{"compound": "iron germanide (Fe9Ge)", "space_group": "C2/m, #12", "system": "under 20 GPa", "method": "DFT-PBEsol", "lowest optical phonon at the zone centre (negative if imaginary) [cm⁻¹]": 157.9}
{"compound": "lanthanum palladium zinc germanide (LaPdZnGe2)", "space_group": "I-4m2, #119", "method": "DFT-HSE06", "lowest optical phonon at the zone centre (negative if imaginary) [cm⁻¹]": 47.75}
{"compound": "copper aluminum chloride (CuAlCl4)", "space_group": "I-4, #82", "method": "PBEsol0", "lowest optical phonon at the zone centre (negative if imaginary) [cm⁻¹]": 55.75}
{"compound": "IrN2", "space_group": "P21/c", "system": "+1.5% uniaxial strain along [100]", "method": "PET-OMat-S (machine-learned potential)", "lowest optical phonon at the zone centre (negative if imaginary) [cm⁻¹]": 171.6}